Calculated properties

We ran r²SCAN on r²SCAN+rVV10 geometries on a surface Ti atom (bonded to 5 N, and to N of the adsorbate; 0.1 Å below the adsorbate-free surface's top heavy atom; one of 2 alike) beside intact adsorbed N2H4 on bare TiN(100) (coverage 0.86 per nm²) and found that its Bader charge of Ti (ground state) is 1.84 e.